DFT results

| crystal | case | theory | remark | ΔE(upright or heaped − flat-lying) [eV] |
|---|---|---|---|---|
| Sb_5 on the Ru(0001) surface with θ_H = 1 ML in fcc hollows | adsorption only, no surface reaction | r2SCAN+rVV10 | this method missed its lab check; a larger cell may hold a lower, longer shape | 1.66 |
| clean m-HfO2(-111) surface with an adsorbed Mg_6 cluster | adsorption only, no surface reaction | HSE06+D3(BJ)//r2SCAN+rVV10 | the same calculation in r2SCAN+rVV10 missed its lab check; a larger cell may hold a lower, longer shape | 0.08 |